## Cu<sub>2</sub>CdSiS<sub>3</sub>Se (space group Cm), As substituting for S (AsS) (site 1 of 2), substitution level 1/12
r²SCAN results
substitution energy: 1.78 eV